Relaxed structures from a DFT study of CH on Se's site in free-standing monolayer 1T-SnSe2

They can include metastable forms and reference structures, such as a clean host or a free molecule. Learned potentials proposed many of the starting structures, and made any amorphous part.

A slab (CHSe71Sn36, net moment 1 μB), relaxed in HSE06:
109
Lattice="22.9362 0 0 -11.4681 19.8634 0 0 0 19" pbc="T T F"
Se 1.902 0.915 7.606
Se -0.128 4.646 7.667
Se 11.428 17.407 7.743
Se 5.797 1.098 7.853
Se 3.782 4.413 7.861
Se 13.374 14.265 7.921
Se -7.636 17.609 7.87
Se 9.614 1.107 7.986
Se 7.631 4.42 7.991
Se 11.477 4.396 8.025
Se 9.513 7.704 8.036
Se 13.353 7.703 8.011
Se 17.154 7.728 7.982
Se -1.973 7.818 7.961
Se 1.865 7.793 8.042
Se 11.433 10.992 7.999
Se 15.272 11.014 7.977
Se -3.833 11.071 7.993
Se -5.731 14.34 7.965
Se 9.505 14.281 7.996
Se -1.892 14.362 8.019
Se -3.786 17.646 7.956
Se 0.046 17.667 8.037
Se 13.442 1.107 8.064
Se 17.289 1.132 8.114
Se 21.159 1.257 8.128
Se 15.332 4.395 8.059
Se 19.187 4.368 8.093
Se 5.708 7.726 8.06
Se 7.598 10.999 8.069
Se 0.011 11.067 8.055
Se 3.823 11.052 8.099
Se 1.942 14.373 8.072
Se 5.731 14.366 8.082
Se 3.861 17.686 8.086
Se 7.662 17.708 8.055
Sn 1.77 3.167 8.874
Sn 11.481 19.552 9.12
Sn 13.404 16.478 9.418
Sn -7.586 19.853 9.358
Sn 5.694 3.276 9.488
Sn -0.086 6.682 9.463
Sn 19.045 6.669 9.531
Sn 17.183 9.956 9.548
Sn 11.452 13.197 9.532
Sn 15.288 13.226 9.526
Sn -5.711 16.543 9.498
Sn 9.514 16.479 9.533
Sn -3.802 19.86 9.497
Sn 11.497 0.008 9.594
Sn 9.55 3.299 9.561
Sn 13.408 3.316 9.609
Sn 3.809 6.628 9.589
Sn 7.609 6.59 9.606
Sn 11.442 6.603 9.585
Sn 15.262 6.614 9.581
Sn 9.526 9.9 9.603
Sn 13.359 9.912 9.56
Sn -1.932 9.966 9.581
Sn 7.621 13.207 9.624
Sn -3.821 13.254 9.561
Sn 0.005 13.26 9.614
Sn -1.893 16.562 9.568
Sn 1.933 16.57 9.633
Sn 5.754 16.577 9.641
Sn 15.343 0.022 9.66
Sn 19.19 0.065 9.679
Sn 17.288 3.347 9.673
Sn -1.671 3.559 9.718
Sn 1.894 9.949 9.658
Sn 5.7 9.917 9.665
Sn 3.822 13.255 9.653
C 0.468 3.434 10.582
Se 3.704 2.154 10.838
Se -9.624 18.844 10.865
Se 11.496 15.458 11.034
Se 9.715 18.748 11.027
Se -5.778 18.75 11.016
Se 7.608 2.181 11.069
Se 11.472 2.209 11.148
Se 5.725 5.405 11.143
Se 9.524 5.49 11.145
Se -0.035 8.816 11.143
Se 11.457 8.822 11.145
Se 15.269 8.843 11.119
Se -3.883 8.896 11.116
Se 13.368 12.142 11.098
Se -5.765 12.177 11.112
Se -7.676 15.486 11.052
Se -3.839 15.465 11.108
Se -1.923 18.766 11.115
Se 15.35 2.233 11.201
Se 19.307 2.265 11.215
Se 1.194 5.12 11.242
Se 13.356 5.523 11.159
Se 17.16 5.576 11.165
Se -2.063 5.782 11.168
Se 7.626 8.794 11.185
Se 3.79 8.854 11.24
Se 5.732 12.134 11.216
Se 9.573 12.128 11.15
Se -1.938 12.157 11.153
Se 1.902 12.165 11.208
Se 7.679 15.448 11.176
Se -0.007 15.474 11.169
Se 3.842 15.474 11.206
Se 1.928 18.777 11.189
Se 5.807 18.78 11.216
H 0.595 2.713 11.394

A slab (CHSe71Sn36, charge +2, net moment 1 μB), relaxed in rev-vdW-DF2:
109
Lattice="23.0873 0 0 -11.5437 19.9942 0 0 0 19" pbc="T T F"
Se 1.899 0.966 7.564
Se 11.506 17.543 7.645
Se -0.117 4.6 7.651
Se 5.868 7.837 7.748
Se 5.812 1.108 7.77
Se 3.745 4.492 7.801
Se 17.267 7.779 7.837
Se -1.97 7.857 7.801
Se 15.378 11.096 7.846
Se 13.473 14.368 7.803
Se -7.691 17.728 7.772
Se 9.652 1.112 7.901
Se 7.681 4.446 7.855
Se 11.557 4.427 7.926
Se 1.927 7.784 7.885
Se 9.639 7.761 7.866
Se 13.46 7.754 7.883
Se -3.858 11.143 7.861
Se 0.003 11.128 7.914
Se 3.838 11.124 7.933
Se 7.685 11.114 7.888
Se 11.531 11.079 7.852
Se -5.768 14.438 7.857
Se 9.576 14.387 7.864
Se -1.91 14.452 7.913
Se -3.826 17.772 7.868
Se 0.027 17.782 7.944
Se 7.694 17.812 7.937
Se 13.51 1.114 7.971
Se 17.367 1.136 8.001
Se 21.257 1.233 7.984
Se 15.428 4.419 7.962
Se 19.3 4.39 7.981
Se 1.934 14.454 7.958
Se 5.766 14.456 7.956
Se 3.866 17.795 7.98
Sn 1.805 3.137 8.997
Sn 11.529 19.683 9.085
Sn 4.013 6.797 9.235
Sn -0.101 6.697 9.327
Sn -7.652 19.96 9.315
Sn 5.756 3.298 9.406
Sn 7.73 6.657 9.443
Sn 19.158 6.735 9.4
Sn 11.538 13.294 9.441
Sn 15.391 13.317 9.449
Sn -5.755 16.647 9.444
Sn 13.486 16.584 9.35
Sn 11.562 0.002 9.549
Sn 9.626 3.318 9.504
Sn 11.546 6.654 9.501
Sn 15.367 6.663 9.502
Sn -1.956 10.034 9.473
Sn 1.901 10.03 9.53
Sn 5.783 10.037 9.489
Sn 9.622 9.986 9.472
Sn 13.459 9.985 9.466
Sn 17.291 10.03 9.452
Sn -3.851 13.341 9.487
Sn 7.684 13.312 9.525
Sn -0.004 13.353 9.54
Sn 9.576 16.584 9.454
Sn -1.915 16.67 9.517
Sn -3.832 19.987 9.458
Sn 15.417 0.01 9.599
Sn 19.269 0.025 9.593
Sn 13.49 3.329 9.563
Sn 17.366 3.348 9.613
Sn -1.775 3.463 9.627
Sn 3.841 13.35 9.564
Sn 1.931 16.677 9.574
Sn 5.773 16.675 9.57
C 0.34 3.347 10.648
Se 3.724 2.211 10.837
Se -9.7 18.988 10.86
Se 5.633 5.548 10.974
Se 3.826 8.788 11.049
Se -3.895 8.932 11.047
Se -7.732 15.59 11.029
Se 11.57 15.558 11.001
Se -5.822 18.891 11.012
Se 9.756 18.874 11.002
Se 7.64 2.226 11.056
Se 11.535 2.227 11.143
Se 9.569 5.546 11.096
Se 13.454 5.568 11.135
Se 17.324 5.613 11.128
Se -2.077 5.753 11.14
Se -0.015 8.794 11.054
Se 7.667 8.855 11.059
Se 11.529 8.883 11.084
Se 15.386 8.899 11.072
Se -5.798 12.245 11.073
Se -1.931 12.209 11.109
Se 5.765 12.191 11.144
Se 9.63 12.202 11.085
Se 13.461 12.219 11.053
Se 7.721 15.537 11.135
Se -3.866 15.557 11.091
Se -1.951 18.896 11.112
Se 15.438 2.237 11.193
Se 19.395 2.232 11.192
Se 1.913 12.207 11.155
Se -0.011 15.561 11.15
Se 3.855 15.554 11.176
Se 1.929 18.895 11.178
Se 5.817 18.887 11.189
H 0.403 2.577 11.436
Se 0.799 5.034 11.434

A slab (CHSe71Sn36, charge +1), relaxed in rev-vdW-DF2:
109
Lattice="23.0873 0 0 -11.5437 19.9942 0 0 0 19" pbc="T T F"
Se 1.92 0.917 7.543
Se -0.134 4.679 7.692
Se 11.501 17.536 7.705
Se 5.845 1.097 7.775
Se 3.777 4.491 7.809
Se -7.682 17.711 7.808
Se 9.674 1.108 7.941
Se 7.686 4.451 7.905
Se 5.807 7.811 7.879
Se 9.616 7.758 7.949
Se 11.522 11.072 7.935
Se 15.384 11.086 7.933
Se -5.762 14.426 7.921
Se 9.571 14.384 7.944
Se 13.473 14.36 7.869
Se -3.809 17.761 7.906
Se 13.532 1.115 8.038
Se 11.563 4.428 7.983
Se 15.443 4.423 8.042
Se 1.9 7.799 8.003
Se 13.458 7.754 7.965
Se 17.289 7.769 7.96
Se -1.961 7.852 7.956
Se -3.851 11.133 7.962
Se 0.002 11.135 8.01
Se 3.837 11.125 8.033
Se 7.666 11.099 7.984
Se -1.901 14.447 7.983
Se 1.943 14.459 8.035
Se 5.773 14.465 8.04
Se 0.044 17.781 8.003
Se 7.708 17.837 8.026
Se 17.393 1.143 8.102
Se 21.296 1.293 8.116
Se 19.329 4.382 8.107
Se 3.881 17.804 8.057
Sn 1.77 3.159 8.9
Sn 11.552 19.694 9.124
Sn -7.643 19.974 9.313
Sn 5.747 3.284 9.424
Sn 3.927 6.736 9.373
Sn 13.491 16.589 9.4
Sn 9.626 3.317 9.546
Sn 7.693 6.646 9.525
Sn -0.091 6.7 9.526
Sn 13.457 9.982 9.547
Sn 11.535 13.293 9.512
Sn 15.394 13.316 9.518
Sn -5.748 16.649 9.486
Sn 9.58 16.593 9.529
Sn -3.826 19.986 9.481
Sn 11.574 0.006 9.6
Sn 13.501 3.335 9.622
Sn 11.531 6.65 9.568
Sn 15.365 6.659 9.593
Sn 19.168 6.708 9.565
Sn -1.949 10.024 9.592
Sn 1.9 10.03 9.636
Sn 5.761 10.008 9.595
Sn 9.609 9.978 9.557
Sn 17.298 10.021 9.554
Sn -3.846 13.338 9.562
Sn 0.003 13.35 9.617
Sn 7.68 13.305 9.606
Sn 3.848 13.354 9.645
Sn -1.907 16.669 9.569
Sn 1.943 16.681 9.641
Sn 5.791 16.693 9.649
Sn 15.44 0.02 9.68
Sn 19.31 0.066 9.701
Sn 17.396 3.364 9.713
Sn -1.699 3.559 9.791
C 0.48 3.44 10.659
Se 3.738 2.186 10.823
Se -9.682 18.993 10.888
Se 5.632 5.507 11.045
Se -5.819 18.894 11.028
Se 7.643 2.218 11.08
Se 13.457 12.226 11.123
Se -7.73 15.599 11.079
Se -3.865 15.567 11.144
Se 11.58 15.56 11.063
Se 9.786 18.87 11.073
Se 11.536 2.228 11.19
Se 9.556 5.533 11.154
Se 13.422 5.566 11.201
Se 17.265 5.619 11.233
Se 3.824 8.781 11.164
Se 7.669 8.846 11.151
Se 0.001 8.866 11.186
Se 11.523 8.878 11.158
Se 15.369 8.907 11.161
Se -3.907 8.956 11.173
Se -1.933 12.234 11.194
Se 1.927 12.236 11.24
Se 5.766 12.192 11.229
Se 9.632 12.203 11.162
Se -5.805 12.262 11.151
Se 7.728 15.537 11.21
Se -0.007 15.572 11.212
Se 3.869 15.57 11.248
Se -1.95 18.9 11.15
Se 1.934 18.901 11.241
Se 15.437 2.244 11.267
Se 19.415 2.261 11.308
Se 1.211 5.112 11.341
Se -2.085 5.834 11.258
Se 5.838 18.9 11.273
H 0.597 2.688 11.457

A slab (CHSe71Sn36, net moment 1 μB), relaxed in rev-vdW-DF2:
109
Lattice="23.0873 0 0 -11.5437 19.9942 0 0 0 19" pbc="T T F"
Se 21.102 1.064 7.636
Se 0.018 4.526 7.646
Se 2.008 1.071 7.662
Se 5.799 1.116 7.815
Se 9.621 1.107 7.843
Se 13.458 1.105 7.83
Se 17.285 1.111 7.779
Se 3.816 4.42 7.826
Se 7.677 4.442 7.839
Se 11.536 4.438 7.831
Se 15.4 4.442 7.809
Se 19.284 4.42 7.793
Se -1.936 7.799 7.783
Se 1.948 7.798 7.802
Se 5.763 7.763 7.838
Se 9.608 7.773 7.836
Se 13.465 7.773 7.82
Se 17.321 7.766 7.807
Se -3.844 11.118 7.824
Se 0.004 11.121 7.831
Se 3.851 11.113 7.843
Se 7.689 11.108 7.841
Se 11.537 11.115 7.829
Se 15.393 11.114 7.821
Se -5.765 14.443 7.834
Se -1.918 14.445 7.849
Se 5.767 14.433 7.84
Se 9.624 14.45 7.828
Se 13.459 14.455 7.827
Se 7.685 17.74 7.789
Se -7.684 17.75 7.807
Se -3.838 17.769 7.84
Se 3.837 17.764 7.83
Se 11.551 17.816 7.813
Se 1.923 14.441 7.852
Se -0.001 17.769 7.852
Sn 19.263 0.015 9.317
Sn 0.001 0.171 9.346
Sn -1.778 3.248 9.325
Sn -0.003 6.64 9.336
Sn 3.83 0.009 9.364
Sn 7.688 0.001 9.437
Sn 11.544 0.003 9.445
Sn 15.402 0.005 9.415
Sn 1.773 3.244 9.361
Sn 5.725 3.321 9.439
Sn 9.607 3.328 9.438
Sn 13.481 3.331 9.42
Sn 17.361 3.326 9.391
Sn -3.819 6.629 9.394
Sn 3.815 6.629 9.431
Sn 7.679 6.655 9.444
Sn 11.544 6.661 9.423
Sn 15.406 6.657 9.411
Sn -5.764 9.987 9.411
Sn -1.923 9.987 9.416
Sn 1.922 9.989 9.428
Sn 5.762 9.988 9.444
Sn 9.616 9.999 9.432
Sn 13.47 9.999 9.414
Sn -7.699 13.342 9.423
Sn -3.851 13.327 9.438
Sn 3.851 13.328 9.448
Sn 7.7 13.342 9.438
Sn 11.544 13.347 9.431
Sn -9.634 16.706 9.424
Sn -5.777 16.667 9.432
Sn 5.78 16.668 9.422
Sn 9.636 16.706 9.413
Sn -0.001 13.325 9.452
Sn -1.928 16.664 9.456
Sn 1.927 16.664 9.454
C -0.016 2.222 10.259
Se 19.298 2.198 10.948
Se 3.776 2.199 10.986
Se 7.675 2.227 11.036
Se 11.549 2.23 11.035
Se 15.42 2.231 11.007
Se -1.879 5.511 10.954
Se 1.863 5.509 10.975
Se 5.749 5.544 11.036
Se 17.336 5.541 10.999
Se 9.619 5.554 11.033
Se 13.476 5.555 11.017
Se -3.845 8.859 11.005
Se -0.003 8.853 10.995
Se 3.837 8.863 11.033
Se 7.694 8.884 11.037
Se 11.547 8.886 11.025
Se 15.394 8.881 11.012
Se -5.779 12.21 11.025
Se -1.929 12.203 11.035
Se 1.926 12.208 11.043
Se 5.777 12.218 11.044
Se 9.623 12.224 11.031
Se 13.466 12.219 11.022
Se -3.858 15.548 11.042
Se -7.713 15.564 11.024
Se 3.861 15.556 11.042
Se 7.714 15.573 11.024
Se 11.541 15.575 11.022
Se -5.796 18.896 11.012
Se -1.927 18.891 11.046
Se 1.938 18.895 11.038
Se 5.805 18.904 10.988
Se -9.639 18.951 10.977
Se 9.625 18.953 10.961
Se 0.001 15.55 11.051
H -0.028 2.224 11.364

A slab (CHSe71Sn36, charge -1), relaxed in rev-vdW-DF2:
109
Lattice="23.0873 0 0 -11.5437 19.9942 0 0 0 19" pbc="T T F"
Se 2.004 1.064 7.647
Se 21.083 1.065 7.65
Se -0.001 4.537 7.649
Se 5.803 1.112 7.801
Se 9.626 1.11 7.839
Se 13.462 1.109 7.84
Se 17.285 1.111 7.803
Se 3.805 4.42 7.824
Se 7.684 4.444 7.838
Se 11.544 4.44 7.846
Se 15.403 4.443 7.838
Se 19.282 4.418 7.824
Se -1.94 7.802 7.803
Se 1.941 7.803 7.804
Se 5.766 7.767 7.841
Se 9.616 7.775 7.847
Se 13.47 7.774 7.845
Se 17.322 7.766 7.838
Se -3.85 11.114 7.84
Se 0.001 11.118 7.832
Se 3.85 11.114 7.844
Se 11.543 11.112 7.847
Se 15.394 11.109 7.846
Se -5.768 14.435 7.84
Se -1.923 14.44 7.843
Se 1.924 14.44 7.845
Se 5.768 14.435 7.844
Se 9.624 14.45 7.841
Se 13.461 14.45 7.839
Se -7.681 17.745 7.801
Se 7.681 17.745 7.804
Se -3.839 17.767 7.829
Se 0.001 17.772 7.843
Se 3.84 17.767 7.832
Se 11.543 17.822 7.824
Se 7.693 11.11 7.85
Sn 3.821 0.015 9.346
Sn 19.266 0.015 9.348
Sn 0 0.178 9.341
Sn -1.77 3.244 9.342
Sn 1.77 3.244 9.339
Sn 0 6.634 9.348
Sn 7.684 0.003 9.426
Sn 11.544 0.003 9.442
Sn 15.403 0.004 9.428
Sn 5.72 3.323 9.418
Sn 9.605 3.331 9.438
Sn 13.482 3.331 9.438
Sn 17.367 3.324 9.418
Sn -3.814 6.624 9.418
Sn 3.814 6.624 9.42
Sn 7.68 6.655 9.438
Sn 11.544 6.663 9.44
Sn 15.408 6.655 9.436
Sn -5.764 9.985 9.438
Sn -1.921 9.985 9.428
Sn 1.921 9.985 9.43
Sn 5.763 9.985 9.442
Sn 9.618 9.998 9.443
Sn 13.469 9.998 9.44
Sn -7.702 13.343 9.438
Sn -3.851 13.328 9.442
Sn 0 13.325 9.439
Sn 3.851 13.328 9.447
Sn 7.702 13.343 9.443
Sn 11.544 13.348 9.439
Sn -9.638 16.711 9.418
Sn -5.781 16.67 9.426
Sn -1.928 16.664 9.437
Sn 1.928 16.664 9.439
Sn 5.781 16.67 9.431
Sn 9.638 16.712 9.421
C 0.001 2.222 10.248
Se 3.785 2.197 10.969
Se 7.671 2.229 11.023
Se 11.544 2.226 11.037
Se 15.416 2.23 11.024
Se 19.301 2.198 10.971
Se -1.872 5.513 10.97
Se 1.871 5.512 10.97
Se 5.753 5.542 11.028
Se 17.334 5.543 11.027
Se 9.616 5.553 11.037
Se 13.472 5.554 11.036
Se -3.842 8.861 11.024
Se -0.001 8.857 10.998
Se 3.842 8.861 11.027
Se 7.694 8.882 11.039
Se 11.544 8.886 11.041
Se 15.394 8.882 11.037
Se -5.775 12.217 11.037
Se -1.925 12.212 11.034
Se 1.924 12.211 11.037
Se 5.775 12.217 11.042
Se 9.623 12.222 11.04
Se 13.466 12.222 11.037
Se -7.714 15.569 11.023
Se -3.855 15.554 11.033
Se -0.001 15.552 11.037
Se 3.854 15.555 11.037
Se 7.715 15.57 11.027
Se 11.544 15.573 11.028
Se -9.629 18.95 10.969
Se -5.797 18.898 10.995
Se -1.93 18.888 11.033
Se 1.929 18.888 11.034
Se 5.797 18.899 10.998
Se 9.63 18.95 10.971
H 0.002 2.221 11.353
